free-standing Hf$_{0.5}$Zr$_{0.5}$O$_{2}$ slab (parent phase: polar orthorhombic Pca21, orientation: (011), cation layers: 8), polar axis [001], Hf planes alternating with Zr planes, O → 2 F substitution at a coverage of 2 per 37 Å² on each surface
functional: r2SCAN on r2SCAN+rVV10 geometries
remark: not checked against measurements; includes the effect of the field from its faces' net charge; the bare film is only metastable
substitution energy per O replaced with 2 F, relative to the clean slab, with HF as reactant and H$_{2}$O as by-product (negative if exothermic): -2.457 eV